Simulation summary

compound & space group & system & theory & result \\
\hline
Ag2BaSiSe4 & I-42m, No. 121 & +0.5% equibiaxial strain in (001) & PBEsol & elastic strain energy 0.338 meV atom⁻¹; avg. in-plane stress (+ = tension) 0.430 GPa \\
ordered Ga0.5Al0.5P & R-3m, No. 166 & +1% equibiaxial strain in (0001) & LDA & elastic strain energy 2.264 meV atom⁻¹; avg. in-plane stress (+ = tension) 1.807 GPa \\
Mg2GeO4 & Imma & +2% uniaxial strain along [001] & r²SCAN & elastic strain energy 2.378 meV atom⁻¹; uniaxial stress σ (positive in tension) 3.676 GPa \\
Al3RhS6 & R-3, No. 148 & +1.6% [0001] uniaxial strain & PET-OMat-S (machine-learned potential) & elastic strain energy 1.553 meV atom⁻¹; uniaxial stress σ (positive in tension) 1.658 GPa \\
Zn3MgSe2Te2 & P3m1, No. 156 & ε_biax = -3.6% in the (0001) plane, all other strains zero & PBEsol & elastic strain energy 26.65 meV atom⁻¹; avg. in-plane stress (+ = tension) -4.894 GPa \\
ordered Ge0.125Si0.875 & Cm, No. 8 & -2.4% equibiaxial strain in (001) & LDA & elastic strain energy 14.40 meV atom⁻¹; avg. in-plane stress (+ = tension) -4.979 GPa \\
BiCoZr & F-43m, No. 216 & -1% [110] uniaxial strain & AM05 & elastic strain energy 1.006 meV atom⁻¹; uniaxial stress σ (positive in tension) -1.642 GPa \\
Mg3Hf2TiIr3Ga3 & Imm2 & +3.6% biaxial strain in the (001) plane & PBEsol & elastic strain energy 13.41 meV atom⁻¹; avg. in-plane stress (+ = tension) 4.055 GPa \\
delafossite AlAgO2 & R-3m, No. 166 & +1.6% equibiaxial strain in (10-10) & r2SCAN+D4 & elastic strain energy 7.491 meV atom⁻¹; avg. in-plane stress (+ = tension) 6.647 GPa \\
GaAl2B2Sb5 & R3m & -1.5% uniaxial strain along [0001] & AM05 & elastic strain energy 2.299 meV atom⁻¹; uniaxial stress σ (positive in tension) -1.987 GPa \\
Mg3Zn4O7 & R3m & +3% biaxial strain in the (0001) plane & PBEsol & elastic strain energy 16.16 meV atom⁻¹; avg. in-plane stress (+ = tension) 7.113 GPa \\
RbCsHCl & R3m, No. 160 & +0.8% equibiaxial strain in (0001) & PET-OMat-S (machine-learned potential) & elastic strain energy 0.208 meV atom⁻¹; avg. in-plane stress (+ = tension) 0.113 GPa \\
diamond (C) & - & strained +1.5% in shear between [110] and [001] & SCC-DFTB (tight binding) & elastic strain energy 2.518 meV atom⁻¹; tangential stress 9.557 GPa \\
Ti2Sn & P63/mmc & +3% biaxial strain in the (0001) plane & HSE06 & elastic strain energy 30.51 meV atom⁻¹; avg. in-plane stress (+ = tension) 8.550 GPa \\
BiAuCa2 & Fm-3m, No. 225 & -1.5% equibiaxial strain in (001) & revTPSS & elastic strain energy 4.198 meV atom⁻¹; avg. in-plane stress (+ = tension) -1.612 GPa \\
PdSrF6 & Fm-3m, No. 225 & ε_biax = +3% in the (001) plane, all other strains zero & mBEEF & elastic strain energy 12.49 meV atom⁻¹; avg. in-plane stress (+ = tension) 3.312 GPa \\